{"compound": "wolframite-type MoMnO4", "space_group": "P2/c", "observed": "MoMnO4 (C2/m): formation enthalpy = -284.8 kcal/mol (298 K, solution calorimetry)", "method": "r2SCAN+rVV10", "ΔEf [eV atom⁻¹]": -2.20}
{"compound": "V5CuO12", "space_group": "C2/m", "method": "r²SCAN", "average volume per atom [Å^3/atom]": 10.2}
{"compound": "La6Ge3N2", "space_group": "I4/mmm", "method": "r²SCAN", "density [g/cm³]": 5.97, "decomposition energy (negative if stable) [meV per atom]": 37, "cohesive energy of the solid [eV atom⁻¹]": 5.21, "DOS(EF) [per eV per atom]": 0.19}
{"compound": "Fe2RbP2", "space_group": "I4/mmm", "system": "interstitial Mg atom", "method": "r²SCAN", "ΔV on adding one Mg atom [Å3]": 20.1, "change in total magnetic moment of the cell on adding one Mg atom [μ_B]": 0.97}
{"compound": "Mg5CuO6", "space_group": "C2/m", "system": "(10-1) face", "method": "r2SCAN+U+rVV10", "ionization potential (IP) [eV]": 5.04}
{"compound": "Ga2Hf", "space_group": "I41/amd", "system": "(116) face", "method": "r²SCAN", "surface energy [J/m2]": 1.33}
{"compound": "hP12-WB2", "space_group": "P63/mmc", "observed": "WB2 (hexagonal): density = 12.75 g/cm³", "method": "PBEsol", "density [g/cm³]": 12.56, "decomposition energy (negative if stable) [meV per atom]": 14, "DOS(EF) [per eV per atom]": 0.26}
{"compound": "C15 Ni2Hf", "space_group": "Fd-3m", "system": "(111) face, nonmagnetic calculation", "method": "r²SCAN", "surface energy [J/m2]": 2.28}